YScCu, (110) film, about 12 Å thick (on the ordered crystal's own axes), with Zn for the outermost Cu by BLYP -> work function 2.10 eV
ScCu$_3$Ga$_2$ (space group P6$_3$/mmc) by DFT (LDA) -> calculated band gap 0.00 eV
cubic cesium potassium antimonide, Rb on the Cs site (RbCs), 1 in 8 by DSH -> calculated widest gap near the Fermi level 1.771 eV, calculated gap between filled and empty levels 1.771 eV; vs expt.: undoped CsK2Sb (Fm-3m): band gap = 1.0 eV
Ca2MgTe3 (space group Immm) by DSH -> median energy of the optical transitions 5.561 eV